| crystal | space group | theory | main EELS peak energy (TDDFT) [eV] |
|---|---|---|---|
| W4Re3Ir | Im-3m | time-dependent r2SCAN | 27.2 |
| Th2S3 | Pnma | time-dependent LDA | 26.8 |
| Tc2Ru2C | P63/mmc | time-dependent r2SCAN | 29.9 |
| BaBe2S3 | Cmcm | time-dependent r2SCAN | 23.2 |
| V2Os6C | P-3m1 | time-dependent r2SCAN | 30.0 |
| Ir4Pt | R-3m | time-dependent r2SCAN | 33.9 |
| MoTc2C2 | P63/mmc | time-dependent r2SCAN | 28.2 |
| WReB4 | Pmm2 | time-dependent r2SCAN | 26.7 |